Within MACE-MPA-0 (machine-learned potential), a Se-for-Bi substitution (SeBi) in half-Heusler YNiBi (F-43m) (1 out of 8) is found to have a substitution energy of -0.03 eV.
An Ir-for-Ta substitution (IrTa) in trirutile-type magnesium tantalate (1 out of 8) was studied in DFT-PBEsol, where its lattice constant a equals 4.711 Å, its lattice constant c equals 9.191 Å, its mean distance from the doped site to its 6 nearest neighbours equals 1.975 Å and its change in volume per atom equals -0.621 %.
The neutral Au vacancy (VAu) in Au2Pb (Fd-3m) (Pb-rich limit, 24-atom supercell) was studied in PET-OMat-S+D3(BJ) (machine-learned potential), where its formation energy equals 0.62 eV.
A neutral Ge-on-Si antisite (site 2 of 2) in Pt8GeSi3 (C2/m) (24-atom cell, from the pure elements) was studied in DFT (r2SCAN), where its formation energy equals 1.00 eV.
Within r²SCAN+D3(BJ), an atomically thin sheet of aluminum oxychloride (Pmmn) (1 monolayer) is found to have a mean distance to the nearest neighbour of 2.002 Å, a height between the outermost atoms of 4.986 Å, a lattice constant a of 3.134 Å and a lattice constant b of 3.610 Å.
Within DFT (LDA), the (100) ordered In0.5Ga0.5P surface (Pmn21) (4.0-Å-thick slab) is found to have a theoretical band gap of 1.94 eV. As measured, bulk In0.5Ga0.5P (alloy, F-43m) has a band gap of 1.9 eV (298 K, direct, random alloy (disordered Ga/In)).
the (001) NiCdSb4 surface (P21/c) (9.9-Å-thick slab) was studied in DFT-PBE, where its work function equals 4.13 eV.
Within DFT (r2SCAN), Ni2GeSi (P21/m) is found to have a density of states within about 0.2 eV of the Fermi level of 0.296 states/eV per atom.
Within HSE06@PBE, a neutral Te self-interstitial (Te_i) in Ge8S2Se3Te3 (Pm) (32 atoms per supercell) is found to have a theoretical widest gap near the Fermi level of 0.891 eV and a theoretical gap between filled and empty levels of 0.891 eV.
Within PET-OMat-S (machine-learned potential), the (100) WMoIn2As2 surface (C2/m) (9.3-Å-thick slab) is found to have a surface energy of 0.24 J/m2.
Within DFT (LDA), the (111) AuSn2 surface (Fm-3m) (15.3-Å-thick slab) (remark: doubtful) is found to have a density of states within about 0.2 eV of the Fermi level of 0.538 states/eV per atom.
Hf2CoNiPt2Si4 (Cm) was studied in DFT-PBEsol, where its theoretical band gap equals 0.00 eV.